Computed values

We ran r²SCAN molecular dynamics on one impact of a neutral 25 eV Ar atom on initially bare TiN(100), after adding 8.4 Cl per nm² (incident along the normal, on a line that passes 1.36 Å from Cl 2.2 Å above the top and 1.01 Å from N 0.3 Å below the top, slab at 0 K) (remark: not checked against measurements; one trajectory, not a mean) and found that its reflected Ar kinetic energy is 2.54 eV, its percentage of initial kinetic energy retained by the reflected argon is 10.2 %, its polar exit angle θ_f of scattered Ar, measured from the normal is 18 degrees and its angle between the incident and final velocities of the scattered Ar is 162 degrees.
We ran r²SCAN molecular dynamics on one impact of a neutral 35 eV Ar atom on clean (111)-oriented copper surface (incident along the normal, aimed at a point 0.1 Å from the middle of the widest gap between the top atoms, on a line that passes 1.36 Å from Cu at the top and 1.47 Å from Cu at the top, slab at 0 K) (remark: one trajectory, not a mean) and found that its reflected Ar kinetic energy is 2.39 eV, its percentage of initial kinetic energy retained by the reflected argon is 6.8 %, its polar exit angle θ_f of scattered Ar, measured from the normal is 1 degrees and its angle between the incident and final velocities of the scattered Ar is 179 degrees.